Calculated properties

crystal, space group, system, theory, remark, result, experimental value
NaBiW2O8, I-4, -, r²SCAN+rVV10, -, shear modulus 32 GPa; Young's modulus 86 GPa, -
Pt4Sc3Ti, Im-3m, -, DFT-PBEsol, -, magnetic moment 0.00 μB/atom, -
indium sulfide bromide, Pmmn, -, DFT-HSE06, -, magnetic moment 0.00 μB/atom, -
BCo2Ni(111), Pnma, -, DFT-r2SCAN, -, work function 4.52 eV, -
Se4Sn2Zr(0001), R-3m, -, r²SCAN+rVV10, -, ionization potential 5.78 eV, -
NiO8P2V, P21/m, -, "r²SCAN+DMFT at 600 K with no U on the anions, paramagnetic, at long wavelengths", -, long-wave refractive index by DMFT 2.02, -
Al3SbTe3(001), Pmm2, -, r²SCAN+rVV10, may be polar, surface energy 0.64 J/m2, -
LaRhSc2Te6, Cmc21, -, DFT-HSE06, -, computed band gap 1.19 eV, -
Mg2N2Zn, I4/mmm, -, DFT-PBEsol, -, shear modulus 29 GPa; Young's modulus 79 GPa, -
F2InO2Y, P21, -, DFT-r2SCAN, -, magnetic moment 0.00 μB/atom, -
BiTe6Tl9, I4/m, "temperature: 600, bands: hse06", "Boltzmann transport with scattering in proportion to the density of states (r²SCAN's bands fitted to HSE06's, with spin-orbit coupling)", -, "Seebeck coefficient without doping at 600 K, with scattering in proportion to the density of states -118 μV/K", -
Ge2MgO9Ti2, C2/c, temperature: 300, DFT-HSE06, -, lattice thermal conductivity in its best direction at 300 K by the Boltzmann equation in HSE06 8.12 W/(m K); mean lattice thermal conductivity with one isotope of each element at 300 K by the Boltzmann equation in HSE06 7.24 W/(m K); share of the heat-carrying phonons' scattering that is by four-phonon collisions at 300 K by the Boltzmann equation in HSE06 4.2 %; free path beyond which half of the heat is carried at 300 K by the Boltzmann equation in HSE06 44.5 nm; lattice thermal conductivity along a at 300 K by the Boltzmann equation in HSE06 6.14 W/(m K); lattice thermal conductivity along b at 300 K by the Boltzmann equation in HSE06 7.33 W/(m K), -
AsLu2Te, R-3m, -, r²SCAN+rVV10, -, shear modulus 52 GPa; Young's modulus 128 GPa, -
O8PoTh3(221), Pm-3m, -, DFT-r2SCAN, -, surface energy 1.02 J/m2, -
CsGe8H, P21/m, -, DFT-HSE06, -, birefringence at 193 nm on HSE06's bands 0.499; refractive index at 193 nm on HSE06's bands 1.19, -
CsDySb2Te5, Pnma, -, DFT-HSE06, 4f levels left out, computed least direct gap 1.32 eV, -
Al5Mn3(116), I4/mmm, -, DFT-r2SCAN, -, work function 4.44 eV, -
PbTiO3, Cmcm, (110) surface, DFT-r2SCAN, -, surface energy 0.81 J/m2, -
TiTa2W3RuOs2Sn, P4/nmm, -, DFT-r2SCAN, -, magnetic moment 0.00 μB/atom, -
ZrCuSiAs-type AsLaMnO, P4/nmm, -, DFT-r2SCAN, -, largest atomic moment 3.91 μB; magnetisation 0.00 T; lead of parallel spins over the best other order -475 meV per magnetic atom, "ordered moment = 3.34 μB (ZrCuSiAs type, for Mn, G-type antiferromagnetic, approximate value)"
indium bismuthide, P4/nmm, -, r²SCAN+rVV10, -, bulk modulus 36 GPa, -
distrontium germanide(110), Fm-3m, -, DFT-r2SCAN, -, surface energy 0.59 J/m2, -
As3Ga4Sb, P-43m, -, G₀W₀@r²SCAN, -, "complexity factor of the holes by G0W0 1.9; hole mass by G0W0, in the lightest direction 0.34 mₑ; hole mass by G0W0, in the heaviest direction 0.34 mₑ; assured complexity factor of the holes by G0W0 1.9; assured density-of-states mass of the holes by G0W0 0.52 mₑ", -
FLaN, C2/m, -, DFT-r2SCAN, -, formation energy -2.71 eV/atom, -